formula, space group, case, functional, remark, result
tin ditelluride, Pa-3, "I_Te, 1 in every 16 substituted", HSE06 hybrid DFT, doubtful: it includes the strain energy of another functional's geometry, energy of substitution -0.50 eV
HfNa2I6, R-3, "isolated sheet, 1 monolayer", HSE06+D3, -, average nearest-neighbour interatomic distance 2.926 Å; out-of-plane distance between the outermost atoms 3.382 Å; a 7.693 Å
(10-10)-oriented NiMg surface, P6_3/mmc, 8.6 Å thin film, DFT-LDA, -, electronic DOS in a window of about ±0.2 eV centered on the Fermi energy 0.673 states/eV per atom
potassium niobate, Fd-3m, "Zr_Nb, 1 in every 8 substituted", MACE-MPA-0 (machine-learned potential), -, energy of substitution -1.22 eV
RhRu, P-3m1, -, DFT (PBEsol), -, electronic DOS in a window of about ±0.4 eV centered on the Fermi energy 1.161 states/eV per atom
In2TlRbCl4, P2/m, "Cs_Rb, 1 in every 4 substituted", HSE06 hybrid DFT, -, energy of substitution -0.03 eV
Mn5Si, P4/mmm, -, MACE-MPA-0 (machine-learned potential), -, second-order elastic constant C44 136.2 GPa; ν_VRH 0.288; longitudinal sound velocity vl (polycrystalline) 6.029 km s⁻¹; polycrystalline transverse sound velocity 3.291 km s⁻¹; ΘD (elastic) 493.8 K
AuPtCaSr, F-43m, -, DFT-LDA, -, average volume per atom 22.4 Å^3/atom
Ga8PAs4Sb3, Cm, "neutral P-on-Sb antisite (site 1 of 3), 32-atom cell", DFT-LDA, -, theoretical energy of the lowest unoccupied state relative to the highest occupied state 0.104 eV
(11-20)-oriented Al4PdSi surface, R-3m, 4.2 Å thin film, DFT (PBEsol), doubtful, electronic DOS in a window of about ±0.2 eV centered on the Fermi energy 0.437 states/eV per atom
(110)-oriented Zn2ScLa surface, P4/mmm, 9.7 Å thin film, DFT (PBEsol), -, vacuum work function 3.27 eV
ScCsS2, P6_3/mmc, -, PET-OMAD-S (machine-learned potential), -, ΔEf -1.78 eV per atom
dihafnium silicide, I4/mcm, "Sn_Si, 1 in every 8 substituted", r2SCAN meta-GGA, -, energy of substitution 1.63 eV
Ta5Nb6Pd, Immm, -, optPBE-vdW, -, electronic DOS in a window of about ±0.4 eV centered on the Fermi energy 1.046 states/eV per atom
TiNiGe2, P4/nmm, "(100) surface, 7.4 Å film", HSE06 hybrid DFT, doubtful: it includes the strain energy of another functional's geometry, surface energy 1.77 J/m2
Cu2PdSe4, Imma, "neutral V_Se (next to 3 Cu and 1 Pd), 28-site supercell", DFT (PBEsol), -, electronic DOS in a window of about ±0.4 eV centered on the Fermi energy 0.597 states/eV per atom
(010)-oriented HgCd4S4Se surface, Cm, 8.3 Å thin film, SOGGA, -, EA 4.37 eV
cobalt phosphoselenide, P2_13, -, PET-OMat-S (machine-learned potential), -, average volume per atom 14.6 Å^3/atom
Pd3MgO6, Cmmm, "Ir_Pd (6-fold site), 1 in every 12 substituted", r2SCAN+D3(BJ)-ATM, doubtful: it includes the strain energy of another functional's geometry, energy of substitution -0.87 eV
VW2Ta2C5, I4/mmm, -, HSE06 hybrid DFT, -, theoretical E_gap 0.00 eV
Bi2Sn4P, R-3m, "neutral V_Sn (3-fold site), 28-site supercell", vdW-DF-C09, -, electronic DOS in a window of about ±0.4 eV centered on the Fermi energy 0.487 states/eV per atom
ordered Cd0.2Mg0.8O, I-4, -, r2SCAN meta-GGA, -, average volume per atom 12.6 Å^3/atom
Zn3Cd4S5Te2, R3m, "neutral Te_Cd (site 2 of 4), 42-site supercell", r2SCAN+D4, -, theoretical maximum gap around the Fermi energy 0.223 eV; theoretical energy of the lowest unoccupied state relative to the highest occupied state 0.223 eV
(100)-oriented stannite CdCu2SiTe4 surface, -, 12.2 Å thin film, HSE06 hybrid DFT, -, valence band maximum below the vacuum level 5.72 eV